Calculations on Pb3Nb2Zr3As (P6_3/mcm, hexagonal) with a learned potential, Reuss's bound at 300 K, on a structure that the potential relaxed and DFT didn't yield a Reuss bulk modulus at 300 K by a learned potential of 124.7 GPa.
With a learned potential, Reuss's bound at 300 K, on a structure that the potential relaxed and DFT didn't, we obtain for sodium lanthanum oxide (Fd-3m, cubic) a Reuss bulk modulus at 300 K by a learned potential of 68.2 GPa.
Calculations on UCr2O6 (P-31m, trigonal) with PET-OMat, Reuss's bound at 300 K (on a structure that the potential relaxed and DFT didn't) yield a Reuss bulk modulus at 300 K by a learned potential of 179 GPa.
Calculations on ScNi4H4 (I4/m) with PET-OMAD, Reuss's bound at 300 K (on a structure that the potential relaxed and DFT didn't) yield a Reuss bulk modulus at 300 K by a learned potential of 116 GPa.
Calculations on strontium trisulfide (P-42_1m, tetragonal) with PET-OMAD, Reuss's bound at 300 K (on a structure that the potential relaxed and DFT didn't) yield a Reuss bulk modulus at 300 K by a learned potential of 41 GPa.
With a learned potential, Reuss's bound at 300 K, on a structure that the potential relaxed and DFT didn't, we obtain for CdAgBr3 (R3c, rhombohedral) a Reuss bulk modulus at 300 K by a learned potential of 43.2 GPa.
With a learned potential, Reuss's bound at 300 K, on a structure that the potential relaxed and DFT didn't, we obtain for NdEuAlO4 (I4mm) a Reuss bulk modulus at 300 K by a learned potential of 163.3 GPa.
Calculations on V5Ni4P4 (I4/m) with a learned potential, Reuss's bound at 300 K, on a structure that the potential relaxed and DFT didn't yield a Reuss bulk modulus at 300 K by a learned potential of 204.1 GPa.
With a learned potential, Reuss's bound at 300 K, on a structure that the potential relaxed and DFT didn't, we obtain for Zr3RhTe3 (P6_3/m, hexagonal) a Reuss bulk modulus at 300 K by a learned potential of 45.9 GPa.
With PET-OMat, Reuss's bound at 300 K (on a structure that the potential relaxed and DFT didn't), we obtain for WScErO6 (P312, trigonal) a Reuss bulk modulus at 300 K by a learned potential of 137 GPa.
Calculations on Co3Nb5B10 (C2/m, monoclinic) with a learned potential, Reuss's bound at 300 K, on a structure that the potential relaxed and DFT didn't yield a Reuss bulk modulus at 300 K by a learned potential of 278.2 GPa.
With a learned potential, Reuss's bound at 300 K, on a structure that the potential relaxed and DFT didn't, we obtain for Cu2ZnGa (Pnma) a Reuss bulk modulus at 300 K by a learned potential of 107.1 GPa.
With a learned potential, Reuss's bound at 300 K, on a structure that the potential relaxed and DFT didn't, we obtain for Bi3PdRh2Dy3 (P-62m, hexagonal) a Reuss bulk modulus at 300 K by a learned potential of 93.6 GPa.
With a learned potential, Reuss's bound at 300 K, on a structure that the potential relaxed and DFT didn't, we obtain for BeB2C2 (Pmmn) a Reuss bulk modulus at 300 K by a learned potential of 168.5 GPa.
Calculations on BeNi4B4 (C2/c, monoclinic) with a learned potential, Reuss's bound at 300 K, on a structure that the potential relaxed and DFT didn't yield a Reuss bulk modulus at 300 K by a learned potential of 226.8 GPa.
With a learned potential, Reuss's bound at 300 K, on a structure that the potential relaxed and DFT didn't, we obtain for In4Te3 (I-43d) a Reuss bulk modulus at 300 K by a learned potential of 35.3 GPa.